First-principles data

Compound; System; Theory; Remark; Smallest-magnitude principal value of the ²⁹Si hyperfine tensor [MHz]; ²⁹Si A-tensor principal component of second-largest magnitude [MHz]; ²⁹Si HF tensor principal value Aii (largest in magnitude) [MHz]
4H-SiC; antisite C on the Si sublattice complexed with antisite Si on the C sublattice, 4H polytype, charge +1, spin 1/2, on the hexagonal site of C and the quasi-cubic site of Si, about Cs symmetry, nucleus: Si with 1 C at 1.84 Å and 3 Si at 2.21 to 2.27 Å, part of the defect and with the most spin; HSE06; the isotropic part lacks core polarization; 29.2; 32.4; -104